At the PET-OMat-S (machine-learned potential) level, Pt4Zr4CN in C2/m, #12 shows a frequency of the lowest Γ-point optical mode (negative values denote imaginary frequencies) of -145.3 cm^-1.